With LDA, we obtain for tin-site antimony (next to 6 S) in monoclinic PtS7SeSn3 (space group Cm, No. 8) (1 in 6) (remark: doubtful) a net spin moment of the cell of 0.317 μB and a largest spin moment on one atom of 0.044 μB.